compound; space group; system; functional; remark; result
trigonal HfZr2TiN4 (hafnium zirconium titanium nitride); P3m1; neutral N monovacancy (next to 2 N, 3 Ti and 3 Zr), 32-atom host supercell; r²SCAN; -; "mean outward relaxation of the nearest neighbours around the defect 0.017 Å; largest host-atom relaxation distance 0.131 Å"
trigonal HfZrTi4N6 (hafnium zirconium titanium nitride); P3m1; neutral Zr monovacancy, 48-atom host supercell; r²SCAN; -; "mean outward relaxation of the nearest neighbours around the defect 0.046 Å; largest host-atom relaxation distance 0.095 Å"
trigonal Ta2TiC3 (tantalum titanium carbide); P-3m1; neutral Ti-on-Ta antisite defect (site 1 of 2), 48-atom host supercell; r²SCAN; -; "mean outward relaxation of the nearest neighbours around the defect -0.015 Å; largest host-atom relaxation distance 0.019 Å"
trigonal Y3CuAl3Ge2 (yttrium copper aluminum germanide); P31m; neutral Y monovacancy, 27-atom host supercell; r²SCAN; -; "mean outward relaxation of the nearest neighbours around the defect -0.037 Å; largest host-atom relaxation distance 0.081 Å"
orthorhombic Al6As5Sb; Pmm2; neutral Sb-on-As antisite defect (site 2 of 3), 72-atom host supercell; r²SCAN; -; "mean outward relaxation of the nearest neighbours around the defect 0.142 Å; largest host-atom relaxation distance 0.150 Å"
orthorhombic SrLaTi2O6 (strontium lanthanum titanium oxide); Pmn21; neutral Sr-on-La antisite defect, 40-atom host supercell; r²SCAN; doubtful: the result may have an error that comes from the set-up or the analysis; mean outward relaxation of the nearest neighbours around the defect 0.063 Å
monoclinic Sr2InAs2 (strontium indium arsenide); Cc; neutral As-on-In antisite defect, 30-atom host supercell; r²SCAN; -; "mean outward relaxation of the nearest neighbours around the defect 0.079 Å; largest host-atom relaxation distance 0.460 Å"
hexagonal Hf5Sn4 intermetallic; P63/mcm; neutral Sn-on-Hf antisite defect (14-fold site), 36-atom host supercell; r²SCAN; -; "mean outward relaxation of the nearest neighbours around the defect 0.021 Å; largest host-atom relaxation distance 0.146 Å"
Hf6NbC4N3; Cm; neutral N-on-C antisite (site 1 of 4), 42-atom cell; PBEsol; -; "mean outward relaxation of the nearest neighbours around the defect 0.013 Å; largest host-atom relaxation distance 0.035 Å"
monoclinic CdHg2Zn3Te6 (cadmium mercury zinc telluride); Cm; neutral Zn monovacancy (site 2 of 3), 36-atom host supercell; r²SCAN; -; "mean outward relaxation of the nearest neighbours around the defect -0.149 Å; largest host-atom relaxation distance 0.244 Å"
MgVSiO5; Cc; neutral Si-on-V antisite, 32-atom cell; r²SCAN; -; "mean outward relaxation of the nearest neighbours around the defect -0.154 Å; largest host-atom relaxation distance 0.620 Å"
triclinic Al2InB2As5; P1; neutral B monovacancy (site 1 of 2), 30-atom host supercell; r²SCAN; -; "mean outward relaxation of the nearest neighbours around the defect -0.032 Å; largest host-atom relaxation distance 0.324 Å"
trigonal ScGeSb3Te7; P3m1; neutral Te monovacancy (site 7 of 7), 36-atom host supercell; r2SCAN+rVV10; -; "mean outward relaxation of the nearest neighbours around the defect -0.162 Å; largest host-atom relaxation distance 0.162 Å"
monoclinic Cd3ZnSn2O8 (cadmium zinc tin oxide); Pm; neutral Sn monovacancy (site 2 of 2), 28-atom host supercell; r²SCAN; -; "mean outward relaxation of the nearest neighbours around the defect 0.181 Å; largest host-atom relaxation distance 0.422 Å"
orthorhombic ZnCd3S2Te2; Pmm2; neutral Cd monovacancy (next to 4 Te), 32-atom host supercell; r²SCAN; -; "mean outward relaxation of the nearest neighbours around the defect -0.282 Å; largest host-atom relaxation distance 0.343 Å"
orthorhombic RuCo2Ni3Al6 intermetallic; Pmm2; neutral Ni monovacancy (next to 8 Al, 2 Co, 3 Ni and 1 Ru), 24-atom host supercell; PBEsol; -; "mean outward relaxation of the nearest neighbours around the defect -0.015 Å; largest host-atom relaxation distance 0.112 Å"